Calculated properties

Formula; Symmetry; Theory; Remark; Mixing enthalpy with respect to Fm-3m CdS and Fm-3m MgS [meV per atom]
ordered Mg0.75Cd0.25S; Pm-3m, cubic; HSE03; doubtful: it includes the strain energy of another functional's geometry; 26.39